DFT results

the gas-phase reaction Ti(NMe2)2(OiPr)2 → Ti(NMe2)(OiPr)2 + NMe2 | a collision-limit estimate on ωB97M-V//PBE0-D3(BJ) (remark: not checked against measurements; unsure, as CCSD(T) disagrees) | maximum possible log10 k∞ at 200 °C, k∞ in s⁻¹: -11.8 | maximum possible log10 k∞ at 300 °C, k∞ in s⁻¹: -6.2 | maximum possible log10 k∞ at 400 °C, k∞ in s⁻¹: -2.3
a free-standing (111) film of 5 cation layers cut from brookite (Pbca) TiO2, indexed on a 9.2 × 5.4 × 5.1 Å cell, bare | r2SCAN+rVV10 (remark: not checked against measurements; the k-mesh can miss a band edge) | ionisation energy (mean of both faces): 7.61 eV | electron affinity averaged over both surfaces: 4.79 eV | theoretical energy gap (counting any surface states): 2.81 eV
isolated Cu adatom on an unsupported 1T-HfS2 monolayer | r2SCAN+rVV10 | favored charge state with the Fermi energy at the gap centre: 1 e
ion-pair process e⁻ + Ga(GeH3)Cl2 → [GaCl2]⁻ + [GeH3]⁺ + e⁻ (gas phase) | ωB97M-V//ωB97X-D3(BJ) (remark: not checked against measurements) | thermochemical reaction threshold ΔE(0 K): 7.57 eV
reaction AlH2(EtCp)* → AlH(EtCp)* + H* on Al/Ni-terminated NiAl(110) | harmonic transition-state theory on r2SCAN+rVV10//rev-vdW-DF2 (remark: the same calculation in rev-vdW-DF2 missed its lab check on barriers; no saddle, as the path falls straight to the products) | log10 of the rate constant of the forward reaction in s⁻¹ at 200 °C: 10.6 | log10 of the rate constant of the forward reaction in s⁻¹ at 300 °C: 10.8 | log10 of the rate constant of the forward reaction in s⁻¹ at 400 °C: 10.9 | log10 of the backward rate constant in site⁻¹ s⁻¹ at 300 °C and unit coverages: 10.3 | common logarithm of the reaction probability per molecule striking the surface from the gas at 300 °C: 0.0
4H-SiC (space group P6₃mc) in which As replaces 6.25% of the Si atoms (3.0×10²¹ cm⁻³), ordered array of neutral impurities on quasi-cubic (k) sites, 4 nearest-neighbor C, pure host's r2SCAN lattice, local symmetry 3m, spin-orbit coupling neglected | r2SCAN (remark: not checked against measurements; another form is close in energy, and other methods may prefer it) | shift with doping of the lowest-lying state of the split conduction band minimum (CBM): -0.151 eV | spectral weight carried by the lowest level arising from the conduction-band-edge splitting: 83 % | change in energy on doping of the second-lowest level arising from the conduction band edge splitting: 0.072 eV | spectral weight carried by the second-lowest level arising from the conduction-band-edge splitting: 11 %
amorphous Al2O3 with 7.2 OH per nm², reaction [C6H4N3]* + MoCl5 → Cl* + [C6H4N3]MoCl4 at a full inhibitor layer of benzotriazole (bound by benzotriazole + OH* → C6H4N3* + H2O; 3.6 per nm²), less one molecule per cell,, 1.11 nm² cell, gas at 10 Pa | transition-state theory on optB88-vdW//r2SCAN+rVV10 (remark: not checked against measurements; from a constrained structure, not a true saddle; one patch of a glass that a learned potential made; the slab has a lower form; the true top may be higher; with estimated vibrations) | log10 of the rate constant from the adsorbed state in s⁻¹ at 400 °C: 1.3
germanium (100)-(2×1) surface, dimer dangling bonds each saturated by one H, reaction Ge-H* + ZnEt2 → Ge-ZnEt* + C2H6 (ligand exchange on a hydrogen-ended surface), 1.28 nm² supercell | transition-state theory on rev-vdW-DF2//r2SCAN+rVV10 (remark: not checked against measurements) | log10 of the rate constant in s⁻¹ from the adsorbed state at 100 °C: -1.1 | log10 of the rate constant in s⁻¹ from the adsorbed state at 200 °C: 1.8 | log10 of the rate constant in s⁻¹ from the adsorbed state at 300 °C: 3.8 | log10 of the rate constant in s⁻¹ from the adsorbed state at 400 °C: 5.1
Y- and Ta-codoped o-Hf0.5Zr0.5O2 (Pca2₁), Y at 3.12% and Ta at 3.12% of the cation sublattice, fully relaxed, single Hf15Zr15YTaO64 SQS | r2SCAN+rVV10 (remark: not checked against measurements) | bulk modulus (Voigt–Reuss–Hill average): 217 GPa | modulus of rigidity (Hill average): 113 GPa
amorphous In-Ga-Zn-O (In:Ga:Zn = 3:1:2), O atom (of a hydroxyl; neighbours In at 2.32 Å (which has 6 O), In at 2.34 Å (6 O), In at 2.36 Å (6 O); H at 0.972 Å; 0.97 Å from the defect) at interstitial H (charge +1; as a hydroxyl; nearest metals In at 2.6 Å, In at 2.6 Å, In at 2.7 Å, In at 3.1 Å and In at 3.3 Å), spectral broadening 1 eV, measured ZnO peak used as the energy calibration standard | r2SCAN with half a core hole (remark: such values missed their lab check; a learned potential made the glass) | O K-edge onset energy (σ = 0.25 Mb): 533.03 eV | intensity-weighted mean energy of the O K-edge absorption (528–548 eV): 539.21 eV | O K-edge XANES peak energy (peak 1 of 3): 535.4 eV | energy of the 2nd of 3 peaks in the O K-edge XANES: 538.3 eV | oxygen K-edge NEXAFS peak position (3rd peak out of 3): 540.7 eV
F occupying the oxygen site in a-InGaZnO4 cooled from the melt at 3 K/ps, O site, original bond lengths Ga–O 1.85 Å, Zn–O 1.97 and 2.14 Å, In–O 2.21 Å | HISS (remark: a learned potential made the glass; not checked against measurements; one site in one model) | reaction energy ΔE for V_O (charge 0) + ½F2 → filled site (charge +1) with EF at the conduction band minimum (negative if favourable): -4.80 eV | reaction energy ΔE for V_O (charge +2) + ½F2 → filled site (charge +1) with EF at the conduction band minimum (negative if favourable): -5.41 eV
gas-phase dissociative electron attachment e⁻ + BMe2(OEt) → BMe2⁻ + OEt | CCSD(T)//ωB97X-D3(BJ) (remark: not checked against measurements; a structure keeps a stray imaginary mode) | thermochemical reaction threshold ΔE(0 K): 5.73 eV
added Ir atom in a-W2C, initial guess: largest voids, structure relaxed, mean across sites | RPBE on r2SCAN geometries (remark: not checked against measurements; a learned potential made the glass; the glass settled further at some sites) | dissolution energy relative to bulk Ir: 0.52 eV
gaseous NEtMe, name: ethylmethylaminyl radical | ωB97X-D3(BJ) | vibrational zero-point energy: 2.901 eV
Si-terminated (021) surface of C49-TiSi2 containing one N-on-Ti point defect at a depth of 1.3 Å, axes a < c < b, N relaxes off the site | RPBE on rescaled rev-vdW-DF2 geometries (remark: the same calculation in rev-vdW-DF2 missed its lab check on pure metals; the real surface would probably be partly covered by its own adatoms; a host atom moved far off its site) | E_form(N_Ti) with respect to NH3(g) − 3/2 H2(g) and solid Ti: 2.77 eV | E_seg (vs. equivalent site 4.5 Å deep, negative when this site is preferred): -1.31 eV
HfCl4/fluorinated w-ZnO(10-10) (11.9 F nm⁻²), molecular adsorption, coverage 0.75 nm⁻² | r2SCAN+rVV10 (remark: not checked against measurements; the surface is metastable, as it has a lower form; at best metastable, as a reacted form is lower in r2SCAN+rVV10; a bond of the surface opens) | adsorption energy, defined as E(adsorbate/surface) − E(surface) − E(free adsorbate): -2.50 eV